First-principles data

| Compound | Case | Functional | Remark | Energy relative to AbBcA BcAaB stacking [meV per unit cell] | Interlayer distance between facing atomic planes [angstrom] |
|---|---|---|---|---|---|
| bilayer of α-In2Se3-type Ga2S3 (fourfold side up) on α-In2Se3-type Ga2S3 (fourfold side down) in AbBcA AbCcA stacking | sites lettered from the bottom, anions in capitals | optB86b-vdW | not checked against measurements; sensitive to the choice of valence shells | 77.96 | 3.724 |
| bilayer of α-In2Se3 (fourfold side up) on α-In2Se3 (fourfold side down) with its upper layer shifted 5/6 of the cell's long diagonal from AbBcA AbCcA stacking | sites lettered from the bottom, anions in capitals, AbBcA BcAaB is at 1/3 | r2SCAN+rVV10 | not checked against measurements | 61.00 | 3.423 |
| a bilayer of α-In2Se3-type Ga2Se3 (fourfold side up) on α-In2Se3-type Ga2Se3 (fourfold side down) midway between AbBcA BcAaB and AbBcA CaBbC stacking | sites lettered from the bottom, anions in capitals | rev-vdW-DF2 | not checked against measurements; sensitive to the choice of valence shells | 25.79 | 3.218 |
| bilayer of α-In2Se3-type In2S3 (fourfold side up) on α-In2Se3-type In2S3 (fourfold side down) midway between AbBcA BcAaB and AbBcA CaBbC stacking | sites lettered from the bottom, anions in capitals | r2SCAN+rVV10 | not checked against measurements | 20.19 | 3.134 |